Computed values

1. theta-Al2O3, complex of interstitial H and a Hf atom occupying an Al lattice site, charge +1, spin 1/2, on the Al site with 6 O at a mean 1.93 Å, about Cs symmetry, nucleus: Al with 6 O at 1.82 to 2.02 Å, 4.09 Å from the atom with the most spin, mean of 2 alike: PBEsol on HSE06 geometries (remark: this charge is never the stable one) quadrupole coupling eQVzz/h of ²⁷Al -4.32 MHz, net spin on the atom (in its Voronoi cell) 0.010 electrons
2. orthorhombic (Pca2_1) Hf0.5Zr0.5O2(001) ferroelectric capacitor with O-terminated IrO2(100) electrodes at zero bias, 6 cation planes thick, ordered alloy, rutile IrO2 strained to fit the film, abrupt single-domain model, polarization counted from cubic fluorite, polarity named as it started: r²SCAN+rVV10 (remark: not checked against measurements; rough, as the film has no bulk-like middle; the film distorted out of its phase) out-of-plane zero-field polarization of the structure in the film's middle (counted from cubic fluorite) 10.0 μC/cm², out-of-plane strain in the film's middle (relative to the bulk at the same in-plane lattice) 1.1 %
3. amorphous In-Ga-Zn oxide (In:Ga:Zn = 1:4:1), Ga atom (bonded to 4 O; 2.77 Å from the defect) at an O vacancy with one H 2.0 Å away (charge -1; as H on metal; the missing O was bonded to 1 In and 2 Ga; the metals nearest to the vacant site are Ga at 1.5 Å, In at 1.6 Å, Ga at 2.3 Å, Ga at 3.3 Å and Zn at 3.6 Å): LAK on r²SCAN geometries (remark: such values missed their lab check; a learned potential made the glass; metals trap two of the electrons, and in HSE06 such forms are almost never as stable as charge +1) quadrupole coupling C_Q of ⁷¹Ga 16.1 MHz
4. ordered Hf0.5Zr0.5O2 (Pc), complex of interstitial H and a Mg atom occupying a Hf lattice site, μ_tot(q = 0) = 1 μB, μ_tot(q = -1) = 0 μB, q = -1 in a metastable atomic configuration: HSE06 (remark: one charge is never the lowest (negative U); the host also self-traps holes; from an extrapolated curve; such barriers missed their lab check, and real ones can be far lower) classical capture barrier from the configuration-coordinate curves (hole capture at charge -1) 0.02 eV, Marcus capture barrier (hole capture at charge -1) 0.02 eV
5. bare Cu(111), C atom (in C5H4; bonded to H and 2 C, and to Cu of the surface; one of 4 alike) of the adsorbed product of the step C5H5* → C5H4* + H* (earlier: Cp is adsorbed alone), coverage 1.14 per nm²: PBEsol ΔSCF on r²SCAN+rVV10 geometries (remark: its lab check passed, but had no case like this; the product may have lower forms) core-level C 1s binding energy (from the Fermi level, calibrated to one measured line) 283.72 eV
6. bilayer of GaSe-type Ga2SSe (S-Ga-Ga-Se from the bottom) on GaS with its upper layer shifted 5/6 of the cell's long diagonal from AbbA AbbA stacking, sites lettered from the bottom, anions in capitals, strained to a common lattice, AbbA BccB is at 1/3: r²SCAN+rVV10 (remark: not checked against measurements) energy relative to AbbA BccB stacking 42.00 meV per unit cell, interlayer spacing between the facing atomic planes 3.548 Å, electrostatic potential step (vacuum above minus below) 215.2 mV
7. 2H-MoS2 (P63/mmc) with Se on 2.08% of the S sites (7.7×10²⁰ cm⁻³), bulk layered crystal, periodic array of neutral dopants, at the undoped r2SCAN+rVV10 lattice, no spin-orbit coupling: HSE06 on r²SCAN+rVV10 geometries (remark: not checked against measurements) shift of the valence band edge on doping (aligned at the host's cores) 0.000 eV, spectral weight kept by the valence band edge 100 %, share of the valence band edge on Se 0.5 %, shift of the conduction band edge on doping (aligned at the host's cores) -0.012 eV, spectral weight kept by the conduction band edge 97 %, share of the conduction band edge on Se 1.3 %
8. atomic S on the stepped Ir(211) surface, 1.4 S atoms/nm², most stable site: r²SCAN+rVV10 on rescaled rev-vdW-DF2 geometries (remark: the same calculation in rev-vdW-DF2 missed its lab check on pure metals) adsorption energy (S taken from gaseous H2S minus H2, negative if exothermic) -2.63 eV
9. fourth transition state in the aqueous oxidation of the Al-As bond of AlCl2(H2O)-AsH2 (a cluster model of AlAs) by H2O2, 3 further explicit waters, etchant at 1 mol/L, multistep oxidation; at this point: As-O forms, Al-As breaks and O-O breaks: ωB97M-V/SMD//B3LYP-D4 (remark: probably too high, as this functional overestimates saddles with a long O-O bond) Al-As Wiberg bond order (bond to the leaving group) 0.20, intrinsic atomic orbital charge on the central Al 1.13 e, intrinsic atomic orbital charge on the leaving As 0.41 e
10. silicon dangling bond with one oxygen and two silicon neighbors close to the interface of a HfO2/SiO2 bilayer on Si(001) (model 2), 0.5 Å into the Si from interface 1, the upper (001) face of Si against SiO2, total charge -1, reaction: Si-H + H in a bond of the channel → bare Si + H2: HISS (remark: one path at one site in one model; the bonds that change differ from those named; an end point may not be fully relaxed; the products have a lower arrangement; the same calculation in HSE06 missed its lab check) energy of the final state relative to the neutral dangling bond alone, H2 in the gas and an electron at the conduction edge of Si 0.13 eV
11. wurtzite AlN, complex of a Hf atom occupying an Al lattice site and a Hf atom occupying an Al lattice site, charge 0, spin 1, about Cs symmetry, nucleus: Al with 4 N at 1.85 to 1.90 Å, 3.03 Å from the atom with the most spin: HSE06 (remark: the ground state is unsure) quadrupole coupling eQVzz/h of ²⁷Al -3.44 MHz, field-gradient asymmetry η 0.51, net spin on the atom (in its Voronoi cell) 0.041 electrons, net s spin on the atom (in its PAW sphere) 0.002 electrons, net p spin on the atom (in its PAW sphere) 0.002 electrons, net d spin on the atom (in its PAW sphere) 0.006 electrons
12. rutile O2Sn, Ni atom occupying a Sn lattice site, charge +1, spin 1/2, about C2v symmetry, nucleus: O with 1 Ni at 1.85 Å and 2 Sn at 2.11 Å, 3.78 Å from the atom with the most spin: DD-PBE0 on HSE06 geometries isotropic ¹⁷O hyperfine coupling a 4.86 MHz, axial ¹⁷O hyperfine coupling b (A∥ = a + 2b) 2.80 MHz, net spin on the atom (in its Voronoi cell) -0.010 electrons
13. amorphous mixed oxide of indium, gallium and zinc in the atomic proportions 5:1:3, Zn atom (bonded to 4 O; 3.31 Å from the defect) at an O vacancy holding two H (charge +2; as one H on metal and a hydroxyl; the missing O was bonded to 2 In and 2 Zn; nearest metals In at 1.9 Å, Zn at 2.1 Å, Zn at 2.2 Å, In at 2.6 Å and Zn at 3.7 Å): r²SCAN (remark: not checked against measurements; a learned potential made the glass; without the cell's charged background, about 0.2 eV higher per unit of positive charge; with the core hole its sign may differ) initial-state Zn 1s binding-energy shift (relative to its element's mean in the defect-free film) 0.19 eV, initial-state Zn 1s binding-energy shift (relative to the same atom without the defect) 0.00 eV
14. beta-Ga2O3 (C2/m), complex of a Cl atom occupying an O lattice site and a Be atom occupying a Ga lattice site, charge +1, spin 1/2, on the Ga site with 4 O at a mean 1.84 Å and the O site with 3 Ga at a mean 1.91 Å, about C1 symmetry, nucleus: Cl with 1 Be at 2.15 Å and 2 Ga at 2.36 to 2.40 Å, part of the defect, 2.89 Å from the atom with the most spin: HSE06 (remark: the isotropic part lacks core polarization; in a test radical the isotropic part was over 25% off the all-electron value) isotropic ³⁵Cl hyperfine coupling a 3.36 MHz, axial ³⁵Cl hyperfine coupling b (A∥ = a + 2b) 4.83 MHz
15. oxidation of the Ge–Si bond in GeH2(OH)-SiH3 (a cluster model of SiGe) by aqueous H2O2 in the presence of HCl, 3 more explicit waters, c(etchant) = 1 mol/L, etchant preassembled, oxidation in multiple steps: ωB97M-V/SMD//B3LYP-D4 (remark: this method missed its lab check) Gibbs energy of the reactant complex relative to the separated reactants (25 °C) 7.0 kJ/mol, Gibbs energy of the first intermediate relative to the separated reactants (with the bond whole, 25 °C) 60.5 kJ/mol, Gibbs energy of the second intermediate relative to the separated reactants (with the bond broken and nothing in its place, 25 °C) 51.4 kJ/mol, Gibbs energy of the third transition state relative to the separated reactants (Ge-O forms, O-O breaks and H transfer, 25 °C) 87.2 kJ/mol, Gibbs energy of the product complex relative to the separated reactants (25 °C) -446.2 kJ/mol
16. diffusion of Ge along the (10-11)[1-210] symmetric tilt GB in hcp Ru: r²SCAN (remark: this method missed its lab check) segregation energy from its most stable site in bulk Ru (negative if bound) -0.71 eV